Computed values

We ran r²SCAN on Ru2CuAl (P4/mmm) and found that its unit-cell parameter a is 4.161 angstrom, its unit-cell edge length c is 2.981 angstrom, its density is 9.415 g/cm^3, its average nearest-neighbor distance is 2.559 angstrom and its mean nearest-neighbour (NN) distance of ruthenium for a coordination number of 12 is 2.687 angstrom.
We ran MACE-MPA-0 (machine-learned potential) on RuIrCuAl(110) surface (P4mm, no. 99) (10.1 Å thick) and found that its surface energy γ is 1.97 J m⁻².
We ran GGA-PBEsol on Ga2Al3PAs4 (Imm2, no. 44) (remark: without LO-TO splitting) and found that its highest-frequency Γ mode without LO–TO splitting is 415 cm⁻¹.
We ran AM05 on Na2CdSiS4 (I-42m) and found that its enthalpy of formation is -0.92 eV/atom.
We ran HSE on an As atom occupying a Sn lattice site in Zr5Sn3Si (P63/mcm, no. 193) (1/12 substitution) and found that its N(E) within ~0.4 eV of EF is 0.429 states/eV per atom.
We ran PET-MAD-S 1.6 (machine-learned potential) on TiTa2Si6 (C222, no. 21) and found that its compression modulus is 155 GPa.
We ran GGA-PBEsol on Pd substituting for Pt (4-fold site) in Y2FePt3Ge4 (P-4m2) (1 in 12) and found that its N(E) within ~0.4 eV of EF is 0.536 states/eV per atom.
When WSn3S5Se3 (Cm, no. 8) is calculated with r²SCAN, the unit-cell parameter a is 12.84 angstrom, the b-axis length is 7.618 angstrom and the unit-cell edge length c is 7.385 angstrom.
When CuNi5Ag6Al4 (Fmm2) is calculated with MACE-MPA-0 (machine-learned potential), the modulus of rigidity (Hill average) is 34.91 GPa, the Young's modulus E in the Hill approximation is 95.51 GPa, the frequency of the highest optical mode at Γ in the computed cell is 304.5 cm⁻¹, the mixing energy relative to Cu3Ag3Al2 and Ni3Ag3Al2 in the Pmm2 structure is -3.168 meV atom⁻¹, the isotropic Poisson ratio (VRH) is 0.368 and the speed of sound (longitudinal, polycrystalline) is 4.559 km s⁻¹.
When a Pt atom occupying a Ru lattice site in CaRuO3 (Cmcm, no. 63) (1/6 substitution) is calculated with r²SCAN, the N(E) within ~0.4 eV of EF is 0.577 states/eV per atom.
We ran optB88-vdW on TaNb2Al9 (C2/m) and found that its N(E) within ~0.4 eV of EF is 0.175 states/eV per atom.
When WSnF5(100) surface (C2/c, no. 15) (8.4 Å thick) is calculated with r²SCAN+SOC, the surface energy γ is -0.13 J m⁻².
We ran PET-OMAD-S+D3(BJ) (machine-learned potential) on In2Al3GaTe5Se (Cm, no. 8) and found that its average volume per atom is 28.7 Å3/atom.
We ran GGA-PBEsol on a Ga atom occupying a Zn lattice site (12-fold site) in Sc2Cu2Zn3 (C2/m, no. 12) (1/12 substitution) and found that its substitution energy is -0.35 eV.
When InAl8 (I4/mmm) is calculated with LDA, the N(E) within ~0.2 eV of EF is 0.424 states/eV per atom.
We ran r²SCAN on a Ti atom occupying a Sc lattice site in Sc2CdSe4 (I41/amd, no. 141) (1/8 substitution) and found that its theoretical largest gap near EF is 0.384 eV and its theoretical gap between the highest occupied and lowest unoccupied levels is 0.126 eV.
When Cd2OS (I-42d) is calculated with r²SCAN, the single-crystal elastic constant C44 is 29.36 GPa, the isotropic Poisson ratio (VRH) is 0.405, the speed of sound (longitudinal, polycrystalline) is 4.314 km s⁻¹, the shear sound speed (polycrystalline) is 1.726 km s⁻¹ and the θD from the mean sound velocity is 212.8 K.
We ran GGA-PBEsol on a neutral Sn antisite on the Te site in Y10Sn3Te3 (P-62m, no. 189) (simulation box of 32 atoms) and found that its N(E) within ~0.4 eV of EF is 0.769 states/eV per atom.
We ran PET-OMat-S (machine-learned potential) on Fe8Ir (I4/mmm) (remark: without LO-TO splitting) and found that its highest-frequency Γ mode without LO–TO splitting is 316 cm⁻¹.
We ran HSE on LiGaSeS (I212121) and found that its onset energy of strong light absorption (abs. coeff. 10/μm) is 4.353 eV, its reflectivity at 589 nm is 15.38 %, its n at 589 nm is 2.290, its k (589 nm) is 0.000, its n at 193 nm is 2.779 and its k (193 nm) is 1.487.
We ran GGA-PBEsol on Ba2Pd6GaAl(11-20) surface (R-3, no. 148) (6.6 Å thick) and found that its E_vac − EF is 3.82 eV.
When CuMnBiSe3(010) surface (P21/m, no. 11) (7.8 Å thick) is calculated with r²SCAN+rVV10 (remark: not the ground state), the net magnetic moment μ is 0.83 Bohr magnetons per atom.
We ran GAM on an Y atom occupying a Sc lattice site in ScCu2O4 (C2/c, no. 15) (1/4 substitution) and found that its electron spin polarization in an energy window around EF is 26.18 %, its net spin magnetization integrated over the cell is 3.361 Bohr magnetons and its largest on-site spin moment is 0.342 Bohr magnetons.
We ran r²SCAN+rVV10 on the neutral Ar interstitial in Nb6Mn3O11 (P-3m1, no. 164) (40 atoms per supercell, pure elements as reference) (remark: not the ground state; doubtful: it includes the strain energy of another functional's geometry) and found that its defect formation enthalpy ΔHf is 5.16 eV.